Compound, Symmetry, Case, Theory, Remark, Result
Al5 B2 N7, R3m, -, PET-OMat-S (machine-learned potential), -, B_0 215 GPa
MnAu8Cu2 intermetallic, C2/m, "(110) surface plane, 7.7 Å thin film", HSE, doubtful: it includes the strain energy of another functional's geometry, surface energy σ 1.15 J m⁻²
ThCd2 intermetallic, P6/mmm, "(11-20) surface plane, 5.0 Å thin film", GGA-PBEsol, -, surface energy σ 1.06 J m⁻²
ScInGa2O6, Imm2, -, HSE, -, calculated density 5.833 g/cm^3; average nearest-neighbor distance 1.976 Å; lattice parameter along the a axis 3.297 Å; unit-cell parameter b 23.83 Å; c lattice constant 5.728 Å; average distance between In and its 6 nearest neighbours 2.185 Å
tin titanium oxide Sn2TiO4, P4_2/mbc, "Rh substituting for Ti, site fraction 1/4", HSE, doubtful: it includes the strain energy of another functional's geometry, substitution energy E_sub 7.01 eV
As1 Cu2 S1 Se2 (010), Cmc2_1, 11.0 Å thin film, GGA-PBEsol, -, calculated band gap 0.00 eV
hafnium tantalum tungsten silicide HfTa2WSi2, Fmm2, "neutral Hf on the W site, supercell size: 36 atoms", r²SCAN, -, average outward displacement of the defect's nearest neighbors 0.017 Å; maximum host-atom displacement 0.087 Å
epsilon-InSe, P-6m2, "Ti substituting for In (site 2 of 2), 1 in 16", r²SCAN+D3(BJ), -, total magnetic moment per cell 1 μ_B; maximum atom-resolved spin moment 0.821 μ_B
barium disilicide, P4_332, "Er substituting for Ba, site fraction 1/8", GGA-PBEsol, -, lattice parameter along the a axis 6.611 Å; ⟨d⟩ from the doped site to its 8 NNs 3.222 Å; lattice volume change on a per-atom basis -2.354 %
CaLa2Ni4Ga2, C2/m, -, GGA-PBEsol, -, electronic density of states near the Fermi level (within about 0.2 eV) 0.635 states/eV per atom
Pt7Ag5 intermetallic, C2/m, "(001) surface plane, 13.7 Å thin film", EAM (force field), -, surface energy σ 2.21 J m⁻²
As1 In4 N1 P2, Amm2, "neutral As vacancy, 32-atom supercell, referenced to the pure elements", PBEsol+D3(BJ), doubtful: it includes the strain energy of another functional's geometry, E_f 1.11 eV
potassium iron molybdenum oxide KFeMo2O8, P-3m1, "neutral interstitial K, 36-atom supercell, referenced to the pure elements", r²SCAN, -, E_f -2.49 eV
Au3AgSn3 intermetallic, R-3, "Zn substituting for Ag, site fraction 1/4", r²SCAN, -, lattice parameter along the a axis 8.070 Å; c lattice constant 17.46 Å; ⟨d⟩ from the doped site to its 12 NNs 3.067 Å; lattice volume change on a per-atom basis -0.764 %
C1 Hf1 N1 Zr1 (100), I-4m2, 9.2 Å thin film, GGA-PBEsol, -, WF 3.11 eV
Mg6CuZn, I4/mmm, "(100) surface, 4.4 Å film", HISS, doubtful: it includes the strain energy of another functional's geometry, surface energy σ 0.78 J m⁻²
CoPt8, I4/mmm, "(110) surface, 5.8 Å film", HSE, -, calculated band gap 0.00 eV
orthorhombic potassium niobate, -, "Si substituting for O (6-fold site), site fraction 1/18", TPSSh, "doubtful: differences from other cells or methods may come from unequal k-meshes, smearings or other settings", maximum atom-resolved spin moment 0.491 μ_B
Rb2CdSnTe4, I-42m, "(100) surface, 8.8 Å film", HISS, -, valence band maximum below the vacuum level 6.12 eV
TlHgInBr6, P312, -, GGA-PBEsol, -, Debye temperature (elastic) 100.0 K
ordered AlP0.5Sb0.5, I-42d, -, r²SCAN, -, heat of formation -0.47 eV/atom
PtAu2Zn intermetallic, P4mm, "Ni substituting for Zn, site fraction 1/8", HSE, -, electronic density of states near the Fermi level (within about 0.4 eV) 0.263 states/eV per atom
sodium thallium chromium chloride NaTl2CrCl6, P-3m1, "(11-20) surface plane, 13.8 Å thin film", AM05, -, E_vac − E_CBM 4.39 eV
SrAu2Ga2 intermetallic, P4/nmm, "neutral C in an interstitial position, 30-atom supercell, referenced to the pure elements", GGA-PBEsol, -, E_f 2.80 eV
Fe2Ir intermetallic, C2/m, "(001) surface plane, 17.5 Å thin film", HSE, -, net magnetization 2.41 μB/atom
SrScCuSeTe2, Cmcm, -, GGA-PBEsol, without LO-TO splitting, maximum zone-center phonon frequency (no LO-TO splitting) 230 cm^-1
Sb1 Sc5 Te4, I4/m, -, TASK, -, electronic density of states near the Fermi level (within about 0.2 eV) 0.657 states/eV per atom
Mg2Cd2S3Se, Cmmm, -, PBEsol0, -, calculated maximum bandgap in the neighbourhood of the Fermi energy 1.485 eV; calculated ε(lowest unoccupied) − ε(highest occupied) 1.485 eV
Al2 B3 Ga3 P8, P222, "neutral O in an interstitial position, 32-atom supercell, referenced to the pure elements", DFT-LDA, doubtful: it includes the strain energy of another functional's geometry, E_f -2.80 eV
dicobalt nitride, P-31m, -, GGA-PBEsol, -, electronic density of states near the Fermi level (within about 0.2 eV) 0.991 states/eV per atom
CaIn2Te2S2, C2, -, HSE, -, calculated density 4.415 g/cm^3; average nearest-neighbor distance 2.619 Å; lattice parameter along the a axis 10.94 Å; unit-cell parameter b 7.481 Å; c lattice constant 6.742 Å; conventional-cell β 126.6 °
rubidium chromium hydride Rb2CrH5, P4/mmm, "neutral Rb vacancy, 32-atom supercell, referenced to the pure elements", TM, not the ground state; doubtful: it includes the strain energy of another functional's geometry, E_f 3.54 eV